AlPO4 (space group I-4) was studied in AM05, where its frequency of the lowest Γ-point optical mode (negative values denote imaginary frequencies) equals 139.3 cm⁻¹.

Within DFT (PBEsol), NaMgAs (space group P4/nmm) (-1% uniaxial strain along [100]) is found to have a frequency of the lowest Γ-point optical mode (negative values denote imaginary frequencies) of 89.47 cm⁻¹.

GeSi5 (space group I-4m2) (ε_biax = -1.5% in the (110) plane, all other strains zero) was studied in PET-MAD-S 1.6 (machine-learned potential), where its frequency of the lowest Γ-point optical mode (negative values denote imaginary frequencies) equals 119.5 cm⁻¹.

ScAlSi2O7 (space group C2) was studied in SevenNet-l3i5 (machine-learned potential), where its frequency of the lowest Γ-point optical mode (negative values denote imaginary frequencies) equals 105.6 cm⁻¹.